bare Cu(111), surface Cu atom (bonded to 9 Cu, and to O of the adsorbate; 0.1 Å above the adsorbate-free surface's top heavy atom; one of 2 alike) beside the adsorbed product of the step OH* → O* + H* (earlier: OH is adsorbed alone), coverage 1.14 per nm² | r2SCAN+rVV10 (remark: the product may have lower forms) | shortest bond length Cu-Cu 2.47 Å | longest bond length Cu-Cu 2.66 Å | bond length Cu-O (to the adsorbate) 1.86 Å